First-principles data

## am-InGaZnO4, H atom (neighbours Zn at 1.72 Å (which has 4 O), In at 1.79 Å (5 O); nearest O at 2.35 and 2.48 Å) at interstitial H (charge -1; as H on metal; nearest metals Zn at 1.7 Å, In at 1.8 Å, Zn at 2.8 Å, In at 2.8 Å and Ga at 2.9 Å)
r2SCAN results
remark: such values missed their lab check, which had only other elements; a learned potential made the glass; usually not the lowest form at this charge
²H quadrupole coupling constant C_Q: 0.080 MHz
EFG tensor asymmetry: 0.02